Calculated properties

Crystal	Symmetry	Case	Theory	Remark	Result
TlSbF6	R-3m	shear strain of +3% between the [1-100] and [11-20] directions	r²SCAN	-	mean distance to the nearest neighbour 2.020 Å; shortest distance from Tl to its first shell of neighbours 2.884 Å; longest distance from Tl to its first shell of neighbours 3.152 Å
ordered In0.625Ga0.375As	R3m	cell parameters taken from In5Ga3P8	r²SCAN	-	mean distance to the nearest neighbour 2.457 Å; mean distance from the As site to its 4 nearest neighbours 2.489 Å
HgTe	P63/mmc	cell parameters taken from PbTe	r²SCAN	-	mean distance to the nearest neighbour 3.288 Å; mean distance from the Hg site to its 6 nearest neighbours 3.288 Å
Ta2VMoGa2	P-4m2	cell parameters taken from Hf2VMoGa2	r²SCAN	-	mean distance to the nearest neighbour 2.674 Å; mean distance from the Ta site to its 5 nearest neighbours 2.734 Å
KrH2	P42/mnm	-	r2SCAN+rVV10	doubtful	mean distance to the nearest neighbour 1.525 Å; lattice constant a 4.898 Å; lattice constant c 6.895 Å
Y2S2Se	Immm	shear strain of +6.75% between the [010] and [100] directions	r²SCAN	-	mean distance to the nearest neighbour 2.756 Å; shortest distance from S to its first shell of neighbours 2.727 Å; longest distance from S to its first shell of neighbours 2.729 Å
RaAuSeF	P4/nmm	-1.5% biaxial strain in (110), no Poisson relaxation	HSE	-	mean distance to the nearest neighbour 2.730 Å; shortest distance from Ra to its first shell of neighbours 2.710 Å; longest distance from Ra to its first shell of neighbours 2.710 Å
hexagonal Co3N	-	-2.25% biaxial strain in (11-20), no Poisson relaxation	GGA-PBEsol	-	mean distance to the nearest neighbour 1.821 Å; shortest distance from N to its first shell of neighbours 1.820 Å; longest distance from N to its first shell of neighbours 1.832 Å
HfZrRh2As2	R3m	cell parameters taken from HfZrRh2Sb2	r²SCAN	-	mean distance to the nearest neighbour 2.701 Å; mean distance from the As site to its 4 nearest neighbours 2.719 Å
Rb2InScS4	P2/m	cell parameters taken from Rb2YScS4	r²SCAN	-	mean distance to the nearest neighbour 2.828 Å; mean distance from the In site to its 6 nearest neighbours 2.694 Å
VB3	R-3m	cell parameters taken from WB3	r²SCAN	-	mean distance to the nearest neighbour 1.874 Å; mean distance from the V site to its 12 nearest neighbours 2.333 Å
Pb3HgTe4	R3m	cell parameters taken from Cd3HgTe4	r²SCAN	-	mean distance to the nearest neighbour 2.969 Å; mean distance from the Pb site to its 4 nearest neighbours 3.006 Å
Al2HfN2	R-3m	cell parameters taken from Sc2HfN2	r2SCAN+D3(BJ)	-	mean distance to the nearest neighbour 2.144 Å; mean distance from the Al site to its 3 nearest neighbours 2.052 Å
AgZnScSe3	Cm	cell parameters taken from AgZnGaSe3	HSE	-	mean distance to the nearest neighbour 2.453 Å; mean distance from the Sc site to its 4 nearest neighbours 2.529 Å
In2GaAsPSb	Cm	shear strain of +3.38% between the [100] and [010] directions	r²SCAN	-	mean distance to the nearest neighbour 2.504 Å; shortest distance from As to its first shell of neighbours 2.510 Å; longest distance from As to its first shell of neighbours 2.651 Å
Sc2RuPd	P4/mmm	on the lattice of Sc2RuNi	GGA-PBEsol	-	mean distance to the nearest neighbour 2.708 Å; mean distance from the Pd site to its 8 nearest neighbours 2.760 Å
MgZn2S3	P3m1	on the lattice of MgZn2Se3	r²SCAN	-	mean distance to the nearest neighbour 2.461 Å; mean distance from the S site to its 4 nearest neighbours 2.493 Å
SrSn4Se5	Immm	-3% strain along the [010] axis, no transverse cell relaxation	r²SCAN	-	mean distance to the nearest neighbour 2.948 Å; shortest distance from Sr to its first shell of neighbours 2.947 Å; longest distance from Sr to its first shell of neighbours 3.107 Å
bismuthinite (Bi2S3)	-	-2.4% strain along the [001] axis, no transverse cell relaxation	r2SCAN+D3(BJ)	-	mean distance to the nearest neighbour 2.665 Å; shortest distance from Bi to its first shell of neighbours 2.621 Å; longest distance from Bi to its first shell of neighbours 3.360 Å
Nb4N5	I4/m	+1.6% biaxial strain in (001), no Poisson relaxation	r²SCAN	-	mean distance to the nearest neighbour 2.122 Å; shortest distance from Nb to its first shell of neighbours 2.100 Å; longest distance from Nb to its first shell of neighbours 2.266 Å
TiMoCu2	Imm2	on the lattice of TiMoAl2	r²SCAN	-	mean distance to the nearest neighbour 2.671 Å; mean distance from the Cu site to its 12 nearest neighbours 2.817 Å
MgCuGa	P-62m	on the lattice of MgCuAl	r²SCAN	-	mean distance to the nearest neighbour 2.580 Å; mean distance from the Ga site to its 12 nearest neighbours 2.823 Å
Ga6P5Sb	P3m1	on the lattice of In6P5Sb	r²SCAN	-	mean distance to the nearest neighbour 2.563 Å; mean distance from the Ga site to its 4 nearest neighbours 2.607 Å
LiSr2NS	P4/mmm	cell parameters taken from LiCa2NS	r²SCAN	-	mean distance to the nearest neighbour 2.346 Å; mean distance from the Sr site to its 2 nearest neighbours 2.378 Å